rigid-ion Morse (force field) gives cubic BaSrZrTiO6 [No. 216] (remark: doubtful: the cell and its end members may not have kept one structure) an enthalpy of mixing ΔH_mix from the Fm-3m end members Ba2ZrTiO6 and Sr2ZrTiO6 of 3.162 meV per atom.